Simulation summary

At the HSE06-D3(BJ)//r2SCAN+rVV10 level, the etch step Br2(g) → Br (on a further Ge) + Br (on the site's neighbour Ge and the site's own Ge), with the surface's Ge-Ge (the named bond) parted (the first reaction of Br2 near the Ge-Ge back bond of (*Ge)2(*GeBr)GeBr) on (2×1)-reconstructed Ge(100) surface with each dimer atom capped by a single Br (1.28 nm² cell) (remark: its k-points omit Γ, so the gap may be too wide) shows a computed gap between the highest occupied and lowest unoccupied levels of the thin slab before reaction, including surface states of 1.64 eV, a slab HOMO energy vs. vacuum before the reaction step of -6.30 eV, an energy of the lowest unoccupied state of the initial slab, referenced to vacuum of -4.67 eV, a computed E_gap (thin slab, incl. surface states, TS) of 1.01 eV and a computed thin-slab energy gap with the products still on the surface, taking surface states into account of 1.54 eV.

According to HSE06-D3(BJ)//r2SCAN+rVV10, the etch step *Al + *NH + HF(g) + HF(g) → *Al-F + *NH-H + HF(g) (HF splitting its H-F bond over Al and NH, with a second HF as the proton's relay) on slab of AlN(10-10) with one NH2 adsorbed at each top-layer Al site and one H at each top-layer N site (0.93 nm² cell) has a computed gap between the highest occupied and lowest unoccupied levels of the thin slab before reaction, including surface states of 4.91 eV, a slab HOMO energy vs. vacuum before the reaction step of -5.93 eV and an energy of the lowest unoccupied state of the initial slab, referenced to vacuum of -1.01 eV.

According to r2SCAN+rVV10, the reaction GeCl4(g) + H* → GeCl3* + HCl(g) (exchange with a surface group; the two bonds swap partners) at a surface Ge atom next to Si on H-covered Si(001)-2×1 (2.36 nm² cell) (remark: its k-points omit Γ, so the gap may be too wide) has a computed gap between the highest occupied and lowest unoccupied levels of the unreacted thin slab (surface states included) of 1.98 eV and a computed energy gap of the reacted thin slab including surface states once any gaseous product has left of 1.98 eV.

At the HSE06-D3(BJ)//r2SCAN+rVV10 level, the etch step (*Si)(*SiF)2SiF + NH3(g) → (*Si)(*SiF)2Si(NH2) + HF(g) (NH3 replacing F) on Si(110) with a single fluorine atom chemisorbed on each first-layer silicon atom (1.25 nm² cell) (remark: its k-points omit Γ, so the gap may be too wide) shows a computed gap between the highest occupied and lowest unoccupied levels of the thin slab before reaction, including surface states of 2.43 eV, a slab HOMO energy vs. vacuum before the reaction step of -7.38 eV, an energy of the lowest unoccupied state of the initial slab, referenced to vacuum of -4.95 eV, a computed thin-slab E_gap incl. surface states after reaction and desorption of any volatile product of 2.44 eV, a slab HOMO energy vs. vacuum after reaction, with any gas-phase product removed of -7.08 eV and a slab LUMO energy vs. vacuum after reaction, with any gas-phase product removed of -4.64 eV.

According to r2SCAN+rVV10, the reaction Zn(C2H5)2(g) → ZnC2H5* + C2H5* (dissociative adsorption; ZnC2H5 goes to the P atom and C2H5 to the Ga atom) at two bonded surface atoms (bare Ga and bare P) on adsorbate-free GaP(110) (1.25 nm² cell) (remark: its k-points omit Γ, so the gap may be too wide) has a computed gap between the highest occupied and lowest unoccupied levels of the unreacted thin slab (surface states included) of 1.87 eV and a computed E_LUMO − E_HOMO of the thin slab with the products on the surface (surface states counted) of 1.90 eV.

At the r2SCAN+rVV10 level, the etch step *AlCl + HCl(g) → *AlCl-Cl + H (on 1 O) (HCl splitting its H-Cl bond; once the site has reacted with 1 HCl) on clean α-Al2O3(1-102) surface (1.22 nm² cell) shows a computed gap between the highest occupied and lowest unoccupied levels of the thin slab before reaction, including surface states of 4.71 eV.

According to HSE06-D3(BJ)//r2SCAN+rVV10, the reaction O-H* + O-SnMe3* → (O)2SnMe2* + CH4 (later ligand exchange; following O-H* + SnMe4 → O-SnMe3* + CH4; the grafted Sn is bonded to one O of the surface) on a-SiO2 slab with a surface OH concentration of 4.1 per nm² (1.45 nm² cell) (remark: may be largely strain; one patch of a glass that a learned potential made) has a computed energy gap of the reacted thin slab including surface states once any gaseous product has left of 6.69 eV, a slab HOMO energy vs. vacuum after reaction (any gas-phase product removed) of -8.05 eV and an E_LUMO of the reacted slab vs. vacuum (any gas-phase product removed) of -1.36 eV.

According to HSE06-D3(BJ)//r2SCAN+rVV10, the etch step *ZnCl + HCl(g) → *ZnCl-Cl + H (on 1 O), where Cl is shared with Zn (HCl splitting its H-Cl bond; once the site has reacted with 1 HCl) on pristine wurtzite ZnO(10-10) (1.34 nm² cell) has a computed gap between the highest occupied and lowest unoccupied levels of the thin slab before reaction, including surface states of 2.54 eV, a slab HOMO energy vs. vacuum before the reaction step of -6.87 eV, an energy of the lowest unoccupied state of the initial slab, referenced to vacuum of -4.33 eV and a computed thin-slab energy gap with the products still on the surface, taking surface states into account of 2.55 eV.